DFT results

r²SCAN gives interfacial H in the Mo(110)/Ti-TiN(111) coincidence interface (Ti-terminated TiN) (one solute per 0.98 nm² of interface, lattice-matched at 14:13 surface cells with a 0.8° twist, mismatch strain of 0.2% and -2.7% taken up by TiN) (remark: not checked against measurements; an idealized interface, with no sites tried inside the TiN) a bulk-to-free-surface segregation energy of an interstitial solute, bulk Mo to TiN fracture surface (negative ⇒ segregation favoured) of -1.93 eV.
r²SCAN predicts that interfacial H in the Mo(110)/Al2O3(0001) coincidence interface (alpha polymorph of Al2O3, Al-terminated) (one solute per 0.77 nm² of interface, lattice-matched at 11:4 surface cells with a 7.1° twist, mismatch strain of 2.4% and -3.9% taken up by Al2O3) (remark: not checked against measurements; an idealized interface, with no sites tried inside the Al2O3; the cell's two interfaces act on each other across the thin layer) has an E_seg^FS, interstitial solute from bulk Mo to the Mo fracture surface (negative = bound) of -1.45 eV.
r²SCAN predicts that B at the coincidence interface of Mo(110) with Si-terminated 3C-SiC(111) (one solute atom per 0.84 nm², matched at 6:5 surface cells, rotated by 19.5°, SiC strained by 2.3% and 0.2%) (remark: not checked against measurements; an idealized interface, with no sites tried inside the SiC; includes a transfer of charge that parted faces wouldn't have) has a bulk-to-free-surface segregation energy of an interstitial solute, bulk Mo to SiC fracture surface (negative ⇒ segregation favoured) of -2.35 eV.
r²SCAN predicts that N impurity at the Σ9 (114)[1-10] symmetric tilt grain boundary in body-centered cubic Mo (solute coverage of one atom per 0.84 nm²) (remark: not checked against measurements) has an E_seg^FS (interstitial site in bulk Mo → most stable site on either fracture surface, negative = bound) of -2.93 eV.